Calculated properties

| compound | case | method | remark | result |
|---|---|---|---|---|
| α-quartz SiO2(0001) with 9.7 F per nm² | etch step (*O)SiF3 + CH3F(g) → *OCH3 + SiF4(g) (CH3F breaking the last Si-O back bond; once the site has reacted with 1 HF), 1.44 nm² cell | HSE06-D3(BJ)//r2SCAN+rVV10 | r2SCAN+rVV10 missed its lab check on barriers; a barrierless path may exist; a higher saddle may lie on the way; other bonds change too; the saddle covers only a later part of the step; the saddle covers only part of the step | E(TS) − E(adsorbed products) 3.52 eV |
| HfO2(-111) (monoclinic, hydroxylated, terminal OH 2.3/nm², bridging OH 2.3/nm²) | band of the O-H stretch of weakly hydrogen-bonded OH bonded to Al and Hf (one mode per cell) at the reacting site after the step O-H* + AlEt3 → O-AlEt2* + C2H6, 1.3 nm² cell | DFT (PBEsol) | the product may have lower forms | ⟨d⟩ of the stretching bonds 0.979 angstrom |